DFT results

Q: What does MACE-MPA-0 (machine-learned potential) give for the neutral V(O) defect (site 2 of 3) in Si2GeO6 [C2] (36-atom cell, from the pure elements)?
A: The formation energy E_f is 5.9 eV.

Task: estimate the PBE result for the neutral V(Se) defect (next to 3 Cd and 1 Zn) in Cd3Zn3S4Se2 [P3m1] (36-atom cell, from the pure elements).
Answer: formation energy E_f 1.8 eV

Task: estimate the PET-OMat-S+D3(BJ) (machine-learned potential) result for the neutral Cu(i) defect in 6H-silicon carbide (48-atom cell, Si-rich).
Answer: formation energy E_f 4.9 eV

Task: estimate the PET-OMat-S (machine-learned potential) result for the neutral V(Ge) defect (site 4 of 11) in Ge11Si [P3m1] (36-atom cell, Ge-rich).
Answer: formation energy E_f 2.4 eV

Task: estimate the PBEsol result for the neutral V(Co) defect (site 2 of 2) in TaCo2 [R-3m] (under +1% of biaxial strain in the (111) plane, 24-atom cell, Co-rich).
Answer: formation energy E_f 2.4 eV

Task: estimate the MACE-MPA-0 (machine-learned potential) result for the neutral V(Si) defect (site 2 of 5) in SnSi5C6 [P3m1] (48-atom cell, from the pure elements).
Answer: formation energy E_f 5.8 eV

Q: What does PET-OMat-S (machine-learned potential) give for the neutral Pd(i) defect in fcc palladium (27-atom cell, from the pure elements)?
A: The formation energy E_f is 5.3 eV.

Q: What does RPBE give for the neutral V(Pd) defect (8-fold site) in LaPd5 [P6/mmm] (36-atom cell, La-rich) (remark: doubtful: it includes the strain energy of another functional's geometry)?
A: The formation energy E_f is 0.1 eV.

Q: What does PET-OMat-S (machine-learned potential) give for the neutral V(Sn) defect in SnSi5 [P3m1] (24-atom cell, Sn-rich)?
A: The formation energy E_f is 2.2 eV.

Q: What does PBE give for the neutral O(i) defect in Sr2CuAsO6 [Fm-3m] (40-atom cell, from the pure elements) (remark: doubtful: it includes the strain energy of another functional's geometry)?
A: The formation energy E_f is 3.3 eV.

Q: What does LDA give for the neutral V(Al) defect (site 3 of 3) in GaAlN2 [Cm] (24-atom cell, from the pure elements) (remark: doubtful: it includes the strain energy of another functional's geometry)?
A: The formation energy E_f is 10.1 eV.

Q: What does PET-OMAD-S (machine-learned potential) give for the neutral V(Ga) defect (next to 2 As and 2 Bi) in Ga3AsBi2 [Cm] (30-atom cell, from the pure elements)?
A: The formation energy E_f is 1.3 eV.